Calculated properties

Q: What does HSE06 give for Co4ZnGa11 [P2/m]?
A: The phonon mean free path at 50% cumulative lattice thermal conductivity at 300 K (BTE, HSE06) is 32.9 nm and the proportion of heat-carrying phonon scattering due to 4-phonon interactions at 300 K (Peierls-Boltzmann equation, HSE06 hybrid functional) is 7.2 %.